[r2SCAN + SOC] ZrPtSi (Pnma, No. 62) (remark: The undoped crystal's own electrons and holes change the coefficient by 10 μV/K or more up to 10²¹ per cm³ at 300 K, up to 10²¹ at 600 K and up to 10²¹ at 900 K, and the second set's often at heavier doping and lower temperature too. Those values, of which some even have their sign reversed, hang on the overlap, and on giving electrons and holes the same relaxation time. HSE06 gives these bands no gap): undoped Seebeck coefficient with scattering by density of states (300 K) = -37 μV/K, undoped Seebeck coefficient with scattering by density of states (600 K) = -46 μV/K, undoped Seebeck coefficient with scattering by density of states (900 K) = -41 μV/K